First-principles data

Within r2SCAN, Sr3BiO6 in R-3 is found to have a magnetization M of 0.1 μB per atom.
ScZr2In in P4/mmm was studied in PBEsol, where its magnetization M equals 0.0 μB per atom.
Within r2SCAN, La6Ir3Ag in P2_1/m is found to have a magnetization M of 0.0 μB per atom.
Li2GaBO4 in I-4 was studied in r2SCAN, where its magnetization M equals 0.0 μB per atom.
Na3CuF6 in R-3 was studied in r2SCAN+U+rVV10 (remark: the magnetic order is undecided), where its magnetization M equals 0.0 μB per atom.
Within SCAN, orthorhombic lanthanum indate in Pnma is found to have a magnetization M of 0.0 μB per atom.
BaNd2ZnO5 in I4/mcm was studied in r2SCAN+rVV10 (remark: 4f moments left out), where its magnetization M equals 0.0 μB per atom.
AgCuSe2 in P2_1/c was studied in r2SCANh, where its magnetization M equals 0.0 μB per atom.
Within r2SCAN+rVV10, NiTe in R-3m is found to have a magnetization M of 0.0 μB per atom.
AuSn15Te16 in R3m was studied in r2SCAN+rVV10, where its magnetization M equals 0.0 μB per atom.
Within r2SCAN, Pt2Te in P6_3/mmc is found to have a magnetization M of 0.0 μB per atom.
CdIn3AsTe4 in P1 was studied in r2SCAN+rVV10, where its magnetization M equals 0.0 μB per atom.